r2SCAN run on Ti2NiBe3 [R-3m] finished: magnetic moment = 0.34 μB per atom
r²SCAN+rVV10 run on vacancy-ordered double perovskite Cs2TeI6 finished: magnetic moment = 0.00 μB per atom